Computed values

| Formula | System | Functional | Remark | Result |
|---|---|---|---|---|
| (101)-oriented alpha-cristobalite SiO2 with 4.9 Q3 Si-OH surface sites per nm² | band of the symmetric Si-O stretch of O bonded to C and Si (mixed with the skeletal bend at Si bonded to C and three O; one mode per cell) at the reacting site after the step O-H* + Si(nPr)(OMe)3 → O-Si(nPr)(OMe)2* + MeOH, computational cell 1.6 nm² in area | GGA-PBEsol | such values missed their lab check in r2SCAN+rVV10; the product may have lower forms | harmonic frequency ω 761 1/cm |
| monoclinic HfO2 | N interstitial (N_i), charge 0, at a 3-fold site of O, C1 symmetry, local vibrational mode: the only one, mainly a stretch of O-N | HSE06 at r²SCAN's lattice | its lab check passed, but had no case like this | harmonic frequency ω 1078 1/cm |
| NH2/NH-terminated β-Si3N4(0001) (6.0 NH2 nm⁻², 6.0 NH nm⁻²) | band of the C-O stretch of CO bonded to Mo (the higher in wavenumber of 2 such; one mode per cell) at the reacting site after the step Mo(CO)6 → Mo(CO)5* + CO, computational cell 1.5 nm² in area | r²SCAN+rVV10 | such values missed their lab check in r2SCAN+rVV10; the product may have lower forms | harmonic frequency ω 2125 1/cm; harmonic wavenumber with deuterium substituted for hydrogen 2125 1/cm |
| hydrogen-terminated silicon (100)-(2×1) with one hydrogen atom at each end of every dimer | band of the Si-H stretch of SiH bonded to three Si (one mode per cell) at the reacting site after the step Si-H* + HfCp(NMe2)3 → Si-Hf(C5H5)(NMe2)2* + HNMe2, computational cell 1.2 nm² in area | GGA-PBEsol | the product may have lower forms | harmonic frequency ω 2074 1/cm |